Computed values

| compound | symmetry | functional | remark | formation enthalpy [eV atom⁻¹] | measured |
|---|---|---|---|---|---|
| Co3Au3Sn2 | P-4m2 | HSE06 | doubtful: it includes the strain energy of another functional's geometry | 0.05 | - |
| K2GeCl6 | I4/m, tetragonal | SevenNet-l3i5 (machine-learned potential) | - | -1.41 | - |
| La6HfNbBi10 | P-31m, trigonal | TM | doubtful: it includes the strain energy of another functional's geometry | -0.84 | - |
| Ti6RuTeSe | P-62m, hexagonal | PBEsol | - | -0.59 | - |
| La2ScAlO6 | R-3 | MS2 | doubtful: it includes the strain energy of another functional's geometry | -3.63 | - |
| V2InN | R3m, rhombohedral | r2SCAN | - | -0.69 | - |
| SrCa2PbTe4 | P2/m, monoclinic | LDA | doubtful: it includes the strain energy of another functional's geometry | -1.37 | - |
| IrCo5Ni4 | P3m1, trigonal | r2SCAN | doubtful: it includes the strain energy of another functional's geometry | 0.05 | - |
| Fe3MnCo2Ni6 | Pm | SCAN | doubtful: it includes the strain energy of another functional's geometry | -0.10 | - |
| Sr2LaTaO6 | R-3 | AM05 | - | -3.05 | - |
| YPd2Ge2 | P4/nmm | PET-OMat-S (machine-learned potential) | - | -0.78 | - |
| SrO4 | P2/m | r²SCAN+D3(BJ) | doubtful: it includes the strain energy of another functional's geometry | -1.01 | - |
| Sb2O3 | Cmcm | rev-vdW-DF2 | - | -1.21 | Sb4O6 (phase not stated): formation enthalpy = -344 kcal/mol (298 K) |
| Eu2Pd2Ag | C2/c | PBEsol | - | -0.60 | - |
| Ni5Ga3 | Cmmm | SevenNet-0 (machine-learned potential) | - | -0.37 | - |
| Y2CoPt3Si4 | P-4m2 | SevenNet-l3i5 (machine-learned potential) | - | -1.03 | - |
| Y3Pt2Hg3 | P-62m, hexagonal | SevenNet-0 (machine-learned potential) | - | -0.84 | - |
| PbCd4Te5 | R3m, rhombohedral | vdW-DF-C09 | doubtful: it includes the strain energy of another functional's geometry | -0.22 | - |
| Sn2Ge3 | R3m | BEEF-vdW | doubtful: it includes the strain energy of another functional's geometry | 0.06 | - |
| Mo3S2Te4 | P3m1, trigonal | rev-vdW-DF2 | - | -0.30 | - |
| LaPdAs | I41md | r²SCAN+rVV10 | - | -1.36 | - |
| MoMn3Te8 | R-3m | rev-vdW-DF2 | - | -0.12 | - |
| Zr3S2Se2Te2 | P3m1 | optB88-vdW | doubtful: it includes the strain energy of another functional's geometry | -1.21 | - |
| Sn2InTe4 | P2/m, monoclinic | PBEsol | - | -0.20 | - |
| CdHg2Se3 | F222, orthorhombic | PBEsol | - | -0.07 | - |
| Zr3Ir2RhGa3 | P-62m, hexagonal | optB88-vdW | doubtful: it includes the strain energy of another functional's geometry | -0.86 | - |
| ordered TiTa0.5Nb0.5Co2Al2 | Cm, monoclinic | vdW-DF2 | - | -0.35 | - |
| Zr2WVS8 | Pmm2, orthorhombic | r²SCAN+D3(BJ) | - | -1.24 | - |
| CoPtNi2Si5 | P3m1, trigonal | PBEsol | - | -0.46 | - |
| ordered ZnS0.8Te0.2 | I-4, tetragonal | r²SCAN+rVV10 | doubtful: it includes the strain energy of another functional's geometry | -0.88 | - |
| Zr4Ru | R-3m, rhombohedral | SevenNet-0 (machine-learned potential) | doubtful: it relaxed to a cell whose proportions differ from the given one's by over 8% | -0.16 | - |
| Rb3SbO4 | Imm2, orthorhombic | HSE06 | - | -1.52 | - |